Calculated properties

Calculations on Ti$_2$GeC MAX phase(0001) (space group #194) with r2SCAN yield a surface energy of 2.63 J m-2.
With r²SCAN+rVV10, we obtain for Ba$_2$SrSb$_2$(011) (space group #14) a surface energy of 0.54 J m-2.
With r2SCAN, we obtain for Sc$_6$MoO$_{12}$(21-31) (space group #148) a surface energy of 1.02 J m-2.
Calculations on Sn$_2$Sb$_2$Se$_5$(301) (space group #62) with r2SCAN (remark: may be polar) yield a surface energy of 0.16 J m-2.
With r2SCAN, we obtain for MgAg$_6$Sn(110) (space group #123) a surface energy of 0.90 J m-2.
With r2SCAN, we obtain for Hf$_2$Ni(310) (space group #140) (non-spin-polarized) a surface energy of 2.08 J m-2.
Calculations on the (11-20) surface of Mg6IrBi2 (space group P-62m) with r2SCAN yield a surface energy of 0.61 J m-2.
With r2SCAN, we obtain for MnRh$_3$(110) (space group #221) a surface energy of 2.33 J m-2.